Simulation summary

Q: What does PBEsol give for a neutral Ir vacancy (5-fold site) in Ga4AgIr3La2 (space group P-4m2) (supercell size: 30 atoms, reference: pure elements)?
A: The formation energy is 1.2 eV.

Task: estimate the r2SCAN+D3(BJ) result for a neutral In vacancy in In2AgNb (space group P4/mmm) (supercell size: 32 atoms, reference: pure elements).
Answer: formation energy 1.7 eV

Q: What does vdW-DF2 give for a neutral Rh vacancy (5-fold site) in CaRh2Al2 (space group P4/nmm) (30-atom cell, from the pure elements) (remark: doubtful: it includes the strain energy of another functional's geometry)?
A: The formation energy is 2.2 eV.

Q: What does r2SCAN give for a neutral Rb-on-Fr antisite in Fr2RbBiF6 (space group Fm-3m) (40-atom cell, from the pure elements) (remark: doubtful: the cell's symmetry or starting geometry may have kept it from a lower structure)?
A: The formation energy is 0.2 eV.

Task: estimate the HSE06 result for a neutral Si vacancy (site 3 of 3) in Ge4Si3 (space group I-4m2) (28-atom cell, Si-rich) (remark: doubtful: it includes the strain energy of another functional's geometry).
Answer: formation energy 3.1 eV

Q: What does vdW-DF2 give for neutral interstitial As in In2NAs (space group P1) (supercell size: 24 atoms, reference: pure elements) (remark: doubtful: it includes the strain energy of another functional's geometry)?
A: The formation energy is 3.5 eV.

Task: estimate the r2SCAN+rVV10 result for neutral Cu at an interstitial site in Bi2AgRuO6 (space group R3) (supercell size: 30 atoms, reference: pure elements).
Answer: formation energy 0.9 eV

Task: estimate the HSE06 result for a neutral P vacancy (site 2 of 2) in InAl5P2As4 (space group P3m1) (48-atom cell, from the pure elements) (remark: doubtful: it includes the strain energy of another functional's geometry).
Answer: formation energy 4.4 eV